[r²SCAN] V8Al (I4/mmm) (remark: metallic, and in good metals electrons carry most of the heat): ratio of bulk to shear moduli (K/G) = 2.60, longitudinal sound velocity vL = 6.03 km/s, transverse acoustic velocity = 3.04 km/s, vm = 3.41 km/s, Debye temperature θD = 424 K, minimum lattice thermal conductivity = 1.2 W m-1 K-1
[r2SCAN+U] CaCrP2O7 (#2): ratio of bulk to shear moduli (K/G) = 1.83, longitudinal sound velocity vL = 5.86 km/s, transverse acoustic velocity = 3.29 km/s, vm = 3.66 km/s, Debye temperature θD = 478 K, minimum lattice thermal conductivity = 1.3 W m-1 K-1